Calculations on an atomically thin sheet of GaInSe2 (No. 8) (2 monolayers) with r2SCAN+D3(BJ) (remark: doubtful) yield an IP of 5.37 eV. Calculations on Ga2In2As3Sb(010) (No. 8) (4.2 Å slab) with PBEsol yield an IP of 5.07 eV. Calculations on Sn2GeSi(11-20) (No. 160) (4.3 Å thick hydrogen-passivated film) with r2SCAN+D3(BJ) yield an IP of 5.07 eV. With PBE, we obtain for Zn2HgMg2Te5(11-20) (No. 160) (9.1 Å slab) an IP of 5.42 eV.